elementary step cyclo[CCCH<sub>2</sub>CH<sub>2</sub>CCCH<sub>2</sub>CH]* → cyclo[CCCH<sub>2</sub>CH<sub>2</sub>CCCHCH]* + H* on the Ru(0001) surface by harmonic transition-state theory on RPBE//rev-vdW-DF2 → log10 k<sub>fwd</sub> (s⁻¹) at 200 °C 6.4, log10 k<sub>fwd</sub> (s⁻¹) at 300 °C 7.6, log10 k<sub>fwd</sub> (s⁻¹) at 400 °C 8.5, lg(k<sub>rev</sub>/s⁻¹) at 300 °C, site-normalised, unit coverages 4.3
the reaction Mo(CH2CHCH2)3(CH2CHCH)* → Mo(CH2CHCH2)3* + CH2CHCH* on Mo(110) by harmonic transition-state theory on optB88-vdW//rev-vdW-DF2 (remark: the same calculation in rev-vdW-DF2 missed its lab check on barriers; the barrier may be far too high, as the path may not begin at the reactant's lowest pose; only an estimate, as no saddle converged) → log10 k<sub>fwd</sub> (s⁻¹) at 200 °C -0.7, log10 k<sub>fwd</sub> (s⁻¹) at 300 °C 2.1, log10 k<sub>fwd</sub> (s⁻¹) at 400 °C 4.0, lg(k<sub>rev</sub>/s⁻¹) at 300 °C, site-normalised, unit coverages -2.0
CCHCHCHCHC* → CCHCHCCHC* + H* on Rh(111) by harmonic transition-state theory on optB88-vdW//rev-vdW-DF2 (remark: the same calculation in rev-vdW-DF2 missed its lab check on barriers) → log10 k<sub>fwd</sub> (s⁻¹) at 200 °C 5.6, log10 k<sub>fwd</sub> (s⁻¹) at 300 °C 7.1, log10 k<sub>fwd</sub> (s⁻¹) at 400 °C 8.1, lg(k<sub>rev</sub>/s⁻¹) at 300 °C, site-normalised, unit coverages 8.0
reaction H2* → 2 H* on Si-terminated tetragonal MoSi2(112) precovered with 14.5 O per nm², 1.24 nm² cell by harmonic transition-state theory on rev-vdW-DF2 (remark: this method missed its lab check on clean surfaces' barriers; the surface itself rearranges; the layer has a lower arrangement that the search missed; may include a further rebuilding of the surface) → log10 k<sub>fwd</sub> (s⁻¹) at 200 °C 0.0, log10 k<sub>fwd</sub> (s⁻¹) at 300 °C 1.9, log10 k<sub>fwd</sub> (s⁻¹) at 400 °C 3.2, lg(k<sub>rev</sub>/s⁻¹) at 300 °C, site-normalised, unit coverages -4.5
SiI<sub>2</sub>N(C(CH<sub>3</sub>)(NCH<sub>3</sub>))(CH<sub>3</sub>)* → SiIN(C(CH<sub>3</sub>)(NCH<sub>3</sub>))(CH<sub>3</sub>)* + I* on the Ni-terminated δ-Ni<sub>2</sub>Si(100) surface (b < a < c) by harmonic transition-state theory on r2SCAN+rVV10//rev-vdW-DF2 (remark: the same calculation in rev-vdW-DF2 missed its lab check on barriers) → log10 k<sub>fwd</sub> (s⁻¹) at 200 °C 11.6, log10 k<sub>fwd</sub> (s⁻¹) at 300 °C 11.8, log10 k<sub>fwd</sub> (s⁻¹) at 400 °C 11.9
elementary step N<sub>2</sub>* → 2N* on the Ir(211) surface by harmonic transition-state theory on r2SCAN+rVV10//rev-vdW-DF2 (remark: the same calculation in rev-vdW-DF2 missed its lab check on barriers; a much lower path may exist) → log10 k<sub>fwd</sub> (s⁻¹) at 200 °C -3.9, log10 k<sub>fwd</sub> (s⁻¹) at 300 °C -1.2, log10 k<sub>fwd</sub> (s⁻¹) at 400 °C 0.6, lg(k<sub>rev</sub>/s⁻¹) at 300 °C, site-normalised, unit coverages -4.0, common logarithm of the reaction probability per molecule striking the surface from the gas at 300 °C -7.0
reaction Ti(N(CH3)2)(Cp)* → Ti(N(CH3)2)* + (Cp)* on Si-terminated C54-TiSi2(111) by harmonic transition-state theory on rev-vdW-DF2 (remark: this method missed its lab check on barriers; no saddle, and the path may rise further) → log10 k<sub>fwd</sub> (s⁻¹) at 200 °C -4.8, log10 k<sub>fwd</sub> (s⁻¹) at 300 °C -1.6, log10 k<sub>fwd</sub> (s⁻¹) at 400 °C 0.6
splitting of AlH(CH<sub>3</sub>)Cl* into AlHCl* + CH<sub>3</sub>* on the mixed aluminum/iridium-terminated IrAl(110) surface by harmonic transition-state theory on RPBE//rev-vdW-DF2 (remark: a bond is so stretched that an adsorbate may be little more than its pieces) → log10 k<sub>fwd</sub> (s⁻¹) at 200 °C 3.0, log10 k<sub>fwd</sub> (s⁻¹) at 300 °C 4.6, log10 k<sub>fwd</sub> (s⁻¹) at 400 °C 5.8, lg(k<sub>rev</sub>/s⁻¹) at 300 °C, site-normalised, unit coverages 4.7